Q: What does r2SCAN meta-GGA give for a HfZrC(1 0 1) slab [Imma]?
A: The γ_surf is 2.37 J m⁻².

Task: estimate the r2SCAN meta-GGA result for a Sr4FeO6(02-21) slab [R-3c].
Answer: γ_surf 0.93 J m⁻²

Q: What does DFT (PBEsol) give for the (105) surface of Dy5AuTl4 [P4/mmm]?
A: The γ_surf is 0.96 J m⁻².

Task: estimate the r2SCAN meta-GGA result for the (102) surface of Cu2AlSi2 [P4/nmm].
Answer: γ_surf 0.84 J m⁻²

Q: What does r2SCAN meta-GGA give for a Zr3SnC(0 2 3) slab [Cmcm]?
A: The γ_surf is 1.84 J m⁻².

Task: estimate the r2SCAN+rVV10 result for a N(1 1 0) slab [P42/mnm].
Answer: γ_surf 0.05 J m⁻²

Q: What does r2SCAN+U give for the (01-12) surface of mikasaite (Fe2(SO4)3) (remark: may be polar)?
A: The γ_surf is 0.92 J m⁻².

Task: estimate the r2SCAN meta-GGA result for an In3Si23(1 1 0) slab [Pm-3n] (remark: perhaps lowered by a distortion).
Answer: γ_surf 0.97 J m⁻²

Task: estimate the r2SCAN meta-GGA result for a Sc6OsO12(0001) slab [R-3].
Answer: γ_surf 0.86 J m⁻²

Task: estimate the r2SCAN meta-GGA result for a SrGe2(1 1 0) slab [I41/amd].
Answer: γ_surf 0.58 J m⁻²

Q: What does r2SCAN+rVV10 give for the (101) surface of MgZnSn2As4 [I-4] (remark: may be polar)?
A: The γ_surf is 0.92 J m⁻².

Q: What does r2SCAN meta-GGA give for a TaNi4Al3(0001) slab [R-3m] (spin-restricted)?
A: The γ_surf is 2.04 J m⁻².